First-principles data

1. SiO2 on pseudomorphic Si0.75Ge0.25(001) with the in-plane lattice constant of Si, Si dangling bond (backed by two Si and one Ge, a model of the Pb1 centre) near the interface, 1.0 Å into the Si0.75Ge0.25 from interface 1, total charge -1, reaction: Si-H → H in one of that atom's back bonds: HSE06 + transition-state theory with a kT/h prefactor (remark: one path at one site in one model; a carrier stays in the bands, so the reacting atoms have another charge; this method missed its lab check) log10(kf/s⁻¹) with zero-point energy correction at 125 °C -11.8, log10(kf/s⁻¹) with zero-point energy correction at 400 °C -1.5
2. regular O atom near the interface of SiO2 on Si0.5Ge0.5(001) strained to Si, 0.3 Å into the Si0.5Ge0.5 from interface 1, total charge +1, reaction: H in a bond of the channel → H on the interface's O: HISS + transition-state theory with a kT/h prefactor (remark: one path at one site in one model; more than one step, with one saddle converged; not checked against measurements) log10(kf/s⁻¹) with zero-point energy correction at 125 °C -9.4, log10(kf/s⁻¹) with zero-point energy correction at 400 °C 0.0, log10 kr (s⁻¹, ZPE-corrected, T = 125 °C) -5.5, log10 kr (s⁻¹, ZPE-corrected, T = 400 °C) 2.3
3. regular O atom near the interface of Al2O3 on cation-terminated In0.5Ga0.5As(001), 0.5 Å into the amorphous Al2O3 from interface 1, the upper cation-terminated (001) face of In0.5Ga0.5As against Al2O3, total charge +1, reaction: H in a bond of the channel → H on the interface's O: HISS + transition-state theory with a kT/h prefactor (remark: one path at one site in one model; the bonds that change differ from those named; not checked against measurements) log10(kf/s⁻¹) with zero-point energy correction at 125 °C 1.1, log10(kf/s⁻¹) with zero-point energy correction at 400 °C 6.2
4. V_O near the SiO2/GaN interface on the polar faces of GaN, 1.1 Å into the amorphous SiO2 from interface 2, the N face, (000-1), of GaN against SiO2, total charge 0, reaction: Si-Si + H2O → Si-OH + H-Si: r2SCAN + transition-state theory with a kT/h prefactor (remark: one path at one site in one model; an end point may not be fully relaxed; not checked against measurements) log10(kf/s⁻¹) with zero-point energy correction at 125 °C -10.4, log10(kf/s⁻¹) with zero-point energy correction at 400 °C -0.6